Computed values

When LiYI$_4$ (P2/m) is calculated with r2SCAN+rVV10, the average in-plane hole effective mass is 2.61 m_e. When LuOI (P4/nmm) is calculated with r2SCAN+rVV10, the average in-plane hole effective mass is 0.46 m_e. When AlSbSe$_3$ (Cmc2$_1$) is calculated with r2SCAN+rVV10, the average in-plane hole effective mass is 0.72 m_e. When ThNI (P4/nmm) is calculated with r2SCAN+rVV10, the average in-plane hole effective mass is 0.89 m_e. When YSc$_2$Se$_3$I$_3$ (Pmmn) is calculated with r2SCAN+rVV10, the average in-plane hole effective mass is 0.48 m_e.